| Crystal | Symmetry | System | Theory | Remark | Result |
|---|---|---|---|---|---|
| cubic PtCu$_3$ | Pm$\bar{3}$m | biaxially strained by -1.2% in the (001) plane | r2SCAN-L | - | volume per atom 12.7 A^3/atom |
| tetragonal Ca$_4$HgO$_5$ | I4/m | at the lattice parameters of Cd$_4$HgO$_5$ | MACE-MPA-0 (machine-learned potential) | - | lowest optical phonon frequency at Γ (imaginary shown as negative) 99.47 cm⁻¹ |
| hexagonal AlS | P6$_3$/mmc | - | LDA | without LO-TO splitting | ω$_{max}$(Γ) 500 cm⁻¹ |
| Cs2ZrBr6 | P-3m1 | - | r²SCAN | - | average high-frequency dielectric constant 3.302; directionally averaged long-wavelength refractive index 1.817; birefringence (n$_e$ − n$_o$) -0.026 |
| trigonal Ca$_3$Zn$_5$S$_5$Se$_3$ | P3m1 | - | LDA | - | volume per atom 23.4 A^3/atom |
| LiNbO2 | P63/mmc | - | r²SCAN | - | lattice thermal conductivity at room temperature, averaged over x, y and z 20.85 W/m·K; in-plane (⊥ c) lattice thermal conductivity at room temperature 28.55 W/m·K; κ$_L$,c(300 K) 5.443 W/m·K; κ$_l$,avg (300 K, no isotope scattering) 21.19 W/m·K |
| tetragonal Hf$_3$NbRu$_2$Zn$_2$ | I4mm | - | r2SCAN+SOC | - | volume per atom 16.9 A^3/atom |
| 3R-NbS$_2$ | R3m | - | PBEsol+DMFT | - | largest screened d-shell local moment in the paramagnetic phase 0.266 μ_B; highest instantaneous on-site magnetic moment of the d electrons 1.690 μ_B; mass enhancement m*/m 1.184 |
| trigonal Cd$_3$MgS$_3$Te | P3m1 | - | PET-OMAD-S (machine-learned potential) | - | enthalpy of formation -0.73 eV/atom |
| AgZrZnSn | Pmmm | - | BLYP | doubtful: it includes the strain energy of another functional's geometry | enthalpy of formation -0.16 eV/atom |
| orthorhombic CaSnSSe | Pmm2 | - | PET-OMat-S (machine-learned potential) | without LO-TO splitting | ω$_{max}$(Γ) 182 cm⁻¹ |
| tetragonal NiCuGa$_2$ | I$\bar{4}$m2 | - | PET-OMat-S (machine-learned potential) | - | volume per atom 13.1 A^3/atom |